| compound | space group | functional | average volume per atom [Å³/atom] |
|---|---|---|---|
| hexagonal La<sub>3</sub>Pt<sub>2</sub>NiIn<sub>3</sub> | #189 | r2SCAN+rVV10 | 23.1 |
| monoclinic Mo<sub>3</sub>S<sub>3</sub>SeTe<sub>2</sub> | #8 | rVV10 | 21.7 |